First-principles data

[r2SCAN meta-GGA] SnSi7C8 [R3m], (0001) in-plane biaxial strain of -1%: electron effective mass = 0.54 m_e
[r2SCAN meta-GGA] Zr2FeIr [P4/mmm]: magnetic moment = 0.31 μB/atom
[HSE06 hybrid DFT] Co2Ga2Se5 [P-3m1]: magnetic moment = 0.22 μB/atom
[HSE06 hybrid DFT] Cs2Sr2PAs [P4mm], -0.75% biaxial strain in the (001) plane: calculated smallest direct gap = 1.937 eV, energy relative to the unstrained cell = 0.586 meV/atom, mean in-plane stress, positive in tension = -0.263 GPa